First-principles data

hexagonal ordered AlP0.5As0.5 in P-6m2, germanium-on-arsenic substitution, 1-in-9 replacement
functional: rev-vdW-DF2
electronic density of states near the Fermi level (within about 0.4 eV): 0.217 states/eV per atom